Formula & Case & Theory & Remark & Result \\
\hline
Mo(110) with 0.9 F/nm² on the terrace & etch step *Mo + *F → MoF(g) (the Mo is an adatom, and takes F from the terrace), surface area of 1.12 nm² per cell & RPBE//r²SCAN+rVV10 & not checked against measurements; the open-shell product is less sure & overall reaction energy to the desorbed products 4.35 eV; desorption energy of the gaseous reaction product 4.29 eV; E$_{des}$ (from the most stable adsorbed form found) 4.77 eV \\
C$_2$H$_4$* + O* → CH$_2$CH* + OH* on Ru(10$\bar{1}$5) & - & optB88-vdW//rev-vdW-DF2 & not checked against measurements & ΔE$_r$ (each adsorbed species calculated separately) 0.49 eV \\